Computed values

According to r2SCAN+U, CrSnO4 [#12] has a bulk-to-shear modulus ratio of 2.01, a longitudinal speed of sound of 7.69 km s⁻¹, a transverse wave speed c_T of 4.20 km s⁻¹, a mean acoustic wave velocity of 4.69 km s⁻¹, a Debye temperature (Θ_D) of 630 K and a minimum lattice thermal conductivity of 1.8 W/mK.

According to DFT-r2SCAN, Ba3Ir2Ga3 [#63] (remark: metallic, and in good metals electrons carry most of the heat) has a bulk-to-shear modulus ratio of 2.94, a longitudinal speed of sound of 2.80 km s⁻¹, a transverse wave speed c_T of 1.35 km s⁻¹, a mean acoustic wave velocity of 1.52 km s⁻¹, a Debye temperature (Θ_D) of 151 K and a minimum lattice thermal conductivity of 0.34 W/mK.

According to r2SCAN+U, SrCrF5 [P212121] has a bulk-to-shear modulus ratio of 1.87, a longitudinal speed of sound of 3.96 km s⁻¹, a transverse wave speed c_T of 2.22 km s⁻¹, a mean acoustic wave velocity of 2.47 km s⁻¹, a Debye temperature (Θ_D) of 310 K and a minimum lattice thermal conductivity of 0.83 W/mK.

According to r2SCAN+rVV10, C8H8Br2CoN4 [#98] has a bulk-to-shear modulus ratio of 2.08, a longitudinal speed of sound of 3.97 km s⁻¹, a transverse wave speed c_T of 2.15 km s⁻¹, a mean acoustic wave velocity of 2.40 km s⁻¹, a Debye temperature (Θ_D) of 313 K and a minimum lattice thermal conductivity of 0.88 W/mK.